Calculated properties

r²SCAN+rVV10 gives a free-standing (111) film of 5 cation layers cut from polar orthorhombic (Pca21) ZrO2 (polar axis c, with 1 × (3 O replaced by 2 N) on each face per 46 Å² cell) (remark: the same calculation in HSE06 missed its lab check; the k-mesh can miss a band edge) a bulk-referenced IP on the positive side of the polarization of 5.98 eV.